Q: What does r²SCAN give for an O vacancy with added Cl near the interface of SiO2 on Si3N4 (0.2 Å into the amorphous Si3N4 from interface 1) (remark: one site in one model; a metastable level in HSE06; the same calculation in HSE06 missed its lab check)?
A: The transition level above valence band of amorphous Si3N4 (+1/0) is 1.73 eV.